MACE-MPA-0 (machine-learned potential) predicts that LaBiAl2O6 [Imm2] has a formation energy per atom of -2.8 eV per atom.

rSCAN gives a (001)-oriented surface of Ag2TlAsS4 [I222, No. 23] (12.1 Å thick film) a calculated minimum direct band gap of 1.529 eV.

LDA gives phi-Mn3Al10 an average DOS within approximately ±0.4 eV of the Fermi level of 0.596 states/eV per atom, a spin polarisation near the Fermi level of 8.43 % and a largest local spin magnetic moment μ_spin of 0.663 μ_B.

r²SCAN gives Ag2Cd2Ga2TeSe5 [P1, No. 1] (remark: doubtful) a hole effective mass (harmonic mean over directions) of 0.211 mₑ.